At the r²SCAN+rVV10 level, the reaction Hf* + 4 F* + 2 H2O(g) → Hf vacancy + HfF2(OH)2(g) + 2 HF(g) at a top Hf atom (originally bonded to 6 F) on HfF4(100) (1.52 nm² cell) (remark: this method missed its lab check on which materials etch) shows an overall reaction energy per atom removed of 4.68 eV.
According to ωB97M-V//r²SCAN+rVV10, the reaction Sn* + 4 F* + 4 Ga(NMe2)3(g) → Sn vacancy + Sn(NMe2)4(g) + 4 GaF(NMe2)2(g) at a top Sn atom (originally bonded to 6 F) on SnF4(001) (1.65 nm² cell) (remark: r2SCAN+rVV10 missed its lab check on which materials etch) has an overall reaction energy per atom removed of 3.63 eV.
At the r²SCAN+rVV10 level, the reaction Al* + 3 F* + 3 H2O(g) → Al vacancy + Al(OH)3(g) + 3 HF(g) at a top Al atom (originally bonded to 5 F) on five-coordinate site of α-AlF3(01-12) (1.92 nm^2 surface supercell) (remark: this method missed its lab check on which materials etch) shows an overall reaction energy per atom removed of 7.14 eV.
According to HSE06-D3(BJ)//r²SCAN+rVV10, the reaction Ga* + 3 F* + 3 Hacnac(g) → Ga vacancy + Ga(acnac)3(g) + 3 HF(g) (acnac = 4-iminopent-2-en-2-olate) at a top Ga atom (originally bonded to 3 F and 2 O) on fluorinated (010)-oriented beta-phase Ga2O3, fluorine areal density 11.6×10¹⁴ cm⁻² (1.37 nm^2 surface supercell) (remark: r2SCAN+rVV10 missed its lab check on which materials etch; the surface is metastable, as it has a lower form) has an overall reaction energy per atom removed of 3.60 eV.
According to HSE06-D3(BJ)//r²SCAN+rVV10, the reaction Zn* + 2 F* + 2 PEt3(g) → Zn vacancy + ZnF2(PEt3)2(g) at a top Zn atom (originally bonded to 5 F) on ZnF2(110) facet (1.65 nm^2 surface supercell) (remark: not checked against measurements) has an overall reaction energy per atom removed of 1.32 eV.
According to HSE06-D3(BJ)//r²SCAN+rVV10, the reaction Mn* + 2 Cl* + 2 CH3SH(g) → Mn vacancy + Mn(SCH3)2(g) + 2 HCl(g) at a top Mn atom (originally bonded to 5 Cl) on MnCl2(10-14) (1.58 nm² cell) (remark: r2SCAN+rVV10 missed its lab check on which materials etch) has an overall reaction energy per atom removed of 4.48 eV.
According to ωB97M-V//r²SCAN+rVV10, the etch reaction GaF3(s) + 2 Hacnac(g) → GaF(acnac)2(g) + 2 HF(g) (acnac = 4-iminopent-2-en-2-olate) of bulk GaF3 (R-3c) (remark: only r2SCAN+rVV10 has a lab check's verdict) has an overall reaction energy per atom removed of 1.53 eV.
According to r²SCAN+rVV10, the reaction La* + 3 Cl* + 2 PEt3(g) → La vacancy + LaCl3(PEt3)2(g) at a top La atom (originally bonded to 8 Cl) on LaCl3(10-10) facet (1.96 nm^2 surface supercell) (remark: not checked against measurements) has an overall reaction energy per atom removed of 2.57 eV.
According to ωB97M-V//r²SCAN+rVV10, the etch reaction ZrO2(s) + 4 iPrOH(g) → Zr(OiPr)4(g) + 2 H2O(g) of ZrO2(s) (P21/c) (remark: only r2SCAN+rVV10 has a lab check's verdict; the last uptake includes an O atom's return to its site) has an overall reaction energy per atom removed of 1.75 eV.
According to r²SCAN+rVV10, the etch reaction ZrF4(s) + 3 Hdmae(g) → ZrF(dmae)3(g) + 3 HF(g) (dmae = 2-dimethylaminoethoxide) of ZrF4(s) (C2/c) has an overall reaction energy per atom removed of 2.63 eV.
At the RPBE//r²SCAN+rVV10 level, the reaction Cu* + Cl* + iPrOH(g) → Cu vacancy + Cu(OiPr)(g) + HCl(g) at a top Cu atom (originally bonded to 3 Cl) on CuCl(110) facet (1.60 nm^2 surface supercell) (remark: r2SCAN+rVV10 missed its lab check on which materials etch; the whole slab distorted, so it may not be the real surface) shows an overall reaction energy per atom removed of 2.82 eV.
At the RPBE//r²SCAN+rVV10 level, the etch reaction MgO(s) + 2 HCl(g) + 2 NMe3(g) → MgCl2(NMe3)2(g) + H2O(g) of MgO(s) (Fm-3m) (remark: only r2SCAN+rVV10 has a lab check's verdict) shows an overall reaction energy per atom removed of -1.05 eV.
According to RPBE//r²SCAN+rVV10, the reaction Mg* + 2 F* + 2 H2O(g) → Mg vacancy + Mg(OH)2(g) + 2 HF(g) at a top Mg atom (originally bonded to 5 F) on MgF2(110) (1.58 nm² cell) (remark: r2SCAN+rVV10 missed its lab check on which materials etch) has an overall reaction energy per atom removed of 5.78 eV.
According to ωB97M-V//r²SCAN+rVV10, the etch reaction ScF3(s) + 2 CH3SH(g) → ScF(SCH3)2(g) + 2 HF(g) of ScF3(s) (Pm-3m) (remark: only r2SCAN+rVV10 has a lab check's verdict) has an overall reaction energy per atom removed of 5.71 eV.
According to r²SCAN+rVV10, the reaction Sr* + 2 F* + 2 PEt3(g) → Sr vacancy + SrF2(PEt3)2(g) at a top Sr atom (originally bonded to 7 F) on SrF2(111) facet (1.29 nm^2 surface supercell) (remark: not checked against measurements) has an overall reaction energy per atom removed of 5.20 eV.